AlCaSiH (P3m1), (0001) plane strained biaxially by -2% by GLLB-SC => directional harmonic mean hole mass ⟨1/m_h*⟩⁻¹ 0.423 m_e